r2SCAN+rVV10 predicts that the removal of one surface atom as SiH(g) on initially bare 4H-SiC(11-20), after adsorbing 11.2 H per nm² (1.07 nm² cell) (remark: not checked against measurements; an upper bound) has a removal energy (at the easiest site found, with any ligands taken from the surface) of 9.73 eV.
rev-vdW-DF2//r2SCAN+rVV10 gives the removal of one surface atom as GeF(g) on Ge(100) 2×1 with both atoms of every dimer bearing one Cl, and F in place of 0.8 Cl per nm² (1.28 nm² surface cell) (remark: not checked against measurements; an upper bound) a removal energy (at the easiest site found, with any ligands taken from the surface) of 3.78 eV.
rev-vdW-DF2//r2SCAN+rVV10 gives the removal of one surface atom as SiCl3(g) on initially unpassivated silicon (111), 2×2 adatom model with rest atoms, after adsorbing 11.7 chlorine atoms per nm² (1.53 nm² surface cell) (remark: not checked against measurements; a rebuilt layer, which a real surface needn't reach; an upper bound) a removal energy (at the easiest site found, with any ligands taken from the surface) of 1.92 eV.
RPBE//r2SCAN+rVV10 gives the removal of one surface atom as GaF3(g) on GaN(10-10) terminated by one NH2 per top Ga and one H per top N, loaded with 6.1 HF/nm² (0.99 nm² surface cell) (remark: not checked against measurements; an upper bound) a removal energy (at the easiest site found, with any ligands taken from the surface) of 2.81 eV.
HSE06//r2SCAN+rVV10 predicts that the removal of one surface atom as H2O(g) on bare TiO2-terminated tetragonal SrTiO3(001) after adsorption of 5.0 HF per nm² (1.21 nm² surface cell) (remark: not checked against measurements; a rebuilt layer, which a real surface needn't reach; an upper bound) has a removal energy (at the easiest site found, with any ligands taken from the surface) of 1.13 eV.
RPBE//r2SCAN+rVV10 predicts that the removal of one surface atom as NH3(g) on a-Si3N4 with mixed NH2/NH termination (restructured, HF uptake of 1.7 molecules nm⁻²) (1.16 nm² surface cell) (remark: not checked against measurements; a rebuilt layer, which a real surface needn't reach; an upper bound; one patch of a glass that a learned potential made; the starting surface has a lower form) has a removal energy (at the easiest site found, with any ligands taken from the surface) of 1.09 eV.
RPBE//r2SCAN+rVV10 predicts that the removal of one surface atom as SiS(g) on initially bare NiSi(010), in the setting Pnma, whose b is the shortest axis, after adsorbing 14.2 S per nm² (1.13 nm² cell) (remark: not checked against measurements; a rebuilt layer, which a real surface needn't reach; an upper bound; the starting surface has a lower form) has a removal energy (at the easiest site found, with any ligands taken from the surface) of 2.46 eV.